Calculated properties

AlF dissociation step on Al-terminated NiAl(100) (AlF(a) → Al(a) + F(a)) / harmonic transition-state theory on rev-vdW-DF2 (remark: this method missed its lab check on barriers) / 200 °C forward rate constant, log10(k/s⁻¹): 6.3 / 300 °C forward rate constant, log10(k/s⁻¹): 7.4 / 400 °C forward rate constant, log10(k/s⁻¹): 8.1 / log10 of the reverse rate constant in s⁻¹ at 300 °C, per site at unit coverages: 5.1 / log10 of the fraction of gas-phase collisions with the surface that lead to reaction at 300 °C: 0.0